We ran r²SCAN on ZrPt4Hg3Au in Fmm2 and found that its density is 17.06 g/cc, its mean nearest-neighbour (NN) spacing is 2.774 Å, its lattice constant a is 4.431 Å, its unit-cell parameter b is 12.86 Å, its unit-cell edge length c is 11.41 Å and its average distance between Au and its 12 nearest neighbours is 2.946 Å.